DFT results

Crystal	Symmetry	Method	Remark	Formation energy referenced to the Cmmm phases of Ta5Al and Zr5Al [meV atom⁻¹]
AlTaZr4	No. 38	r2SCAN+rVV10	doubtful: the cell and its end members may not have kept one structure	57.31